* Ru(0001) whose terrace holds 6.0 Cl atoms per nm², etch step *RuCl2 + *Cl → RuCl3(g) (the Ru is an adatom, and takes Cl from the terrace), surface unit cell of 1.01 nm²: RPBE//r2SCAN+rVV10 (remark: not checked against measurements; the open-shell product is less sure) reaction energy (to the separated products) 2.14 eV, desorption energy of the gaseous product (from its lowest adsorbed form found) 2.64 eV